First-principles data

r2SCAN+rVV10 gives Ir (111)/Al-terminated Ti2AlC (0001) (remark: this method failed its lab check) a work of interfacial separation per unit area of 4.69 J/m^2, an effective work of adhesion min(W_sep, 2γ_metal) of 4.69 J/m^2 and a contact angle of 52 degrees. r2SCAN+rVV10 predicts that the cubic Lu2O3 (110)/trigonal La2O3 (0001) interface has an interface separation energy of 1.41 J/m^2, a shortest interatomic distance across the interface of 2.09 Å and an interfacial dipole energy of -0.31 eV. r2SCAN+rVV10 predicts that CoAl (110)/B-terminated MgB2 (10−14) has a work of interfacial separation per unit area of 2.93 J/m^2, an effective work of adhesion min(W_sep, 2γ_metal) of 2.93 J/m^2, a contact angle of 84 degrees and an interfacial distance of 1.27 Å. r2SCAN+rVV10 gives the trigonal NiTe2 (0001)/rhombohedral KLaS2 (0001) interface (remark: this method failed a lab check: work of separation) an interface separation energy of 0.22 J/m^2. r2SCAN+rVV10 predicts that the tetragonal TlSe (100)/rhombohedral InSe (0001) interface has an interface separation energy of 0.23 J/m^2, a shortest interatomic distance across the interface of 3.46 Å and an interfacial dipole energy of 0.12 eV. r2SCAN+rVV10 gives the cubic PrB6 (111)/cubic MgAl2O4 (111) interface (remark: this method failed a lab check: work of separation) an interface separation energy of 2.37 J/m^2. r2SCAN+rVV10 gives Mg (0001)/graphite-structured C (0001) (remark: this method failed its lab check) a work of interfacial separation per unit area of 0.26 J/m^2, an effective work of adhesion min(W_sep, 2γ_metal) of 0.26 J/m^2 and a contact angle of 128 degrees. r2SCAN+rVV10 predicts that the tetragonal CsAgO (101)/tetragonal BaCu2O2 (100) interface has an interface separation energy of 0.68 J/m^2, a shortest interatomic distance across the interface of 1.88 Å and an interfacial dipole energy of -1.96 eV. r2SCAN+rVV10 gives the cubic HfMo2 (110)/cubic TiN (100) interface an interface separation energy of 3.09 J/m^2, a shortest interatomic distance across the interface of 2.11 Å and a junction contact potential of 1.25 eV. r2SCAN+rVV10 predicts that the tetragonal SnO2 (110)/tetragonal CaO2 (001) interface has an interface separation energy of 0.74 J/m^2, a shortest interatomic distance across the interface of 2.35 Å and an interfacial dipole energy of 0.58 eV. r2SCAN+rVV10 predicts that the cubic Fe (100)/tetragonal IrO2 (110) interface has an interface separation energy of 3.39 J/m^2, a shortest interatomic distance across the interface of 1.77 Å and a junction contact potential of -2.20 eV. r2SCAN+rVV10 predicts that Zr (0001)/Ti-terminated Ti5Si3 (0001) (remark: this method failed its lab check) has a work of interfacial separation per unit area of 3.30 J/m^2, an effective work of adhesion min(W_sep, 2γ_metal) of 3.30 J/m^2 and a contact angle of 46 degrees.